DFT results

Ta15Ru intermetallic (Pm-3m), neutral point defect V_Ta (site 4 of 4), 32-atom host supercell by DFT-PBEsol → N(E) within ~0.4 eV of E_F 1.107 states/eV per atom
Ti4NbAl11 intermetallic (P4mm), neutral point defect V_Al (site 4 of 7), 64-atom host supercell by DFT-PBEsol → N(E) within ~0.4 eV of E_F 0.473 states/eV per atom
calcium copper manganese arsenide (Ca3Cu2Mn2As4) (P-3m1), point defect Ge_As (3-fold site), substituted fraction x = 1/12 by DFT-PBEsol → N(E) within ~0.4 eV of E_F 0.307 states/eV per atom, M_tot per cell 0.016 μB, largest atomic spin magnetic moment 3.441 μB
MnFePt2Ni2 intermetallic (P1), point defect Au_Ni, substituted fraction x = 1/8 by DFT-PBEsol → N(E) within ~0.4 eV of E_F 1.273 states/eV per atom, degree of spin polarisation around E_F -0.38 %, M_tot per cell 0.306 μB, largest atomic spin magnetic moment 3.151 μB
tungsten digermanide (I4/mmm), point defect Ru_W, substituted fraction x = 1/9 by BLYP → N(E) within ~0.4 eV of E_F 0.298 states/eV per atom
C3Mo4N5Ti4 (P3m1), point defect W_Mo (site 2 of 4), x_W = 25% by DFT-r2SCAN → N(E) within ~0.4 eV of E_F 0.486 states/eV per atom
ScTiNi4Al2 (P4/mmm), Si substituting for Al (14-fold site), 1 in 8 by r2SCAN+SOC → N(E) within ~0.4 eV of E_F 0.635 states/eV per atom
Fe6PtPdNi4 (P4mm) by TM → N(E) within ~0.4 eV of E_F 0.697 states/eV per atom, degree of spin polarisation around E_F -49.38 %, largest atomic spin magnetic moment 2.791 μB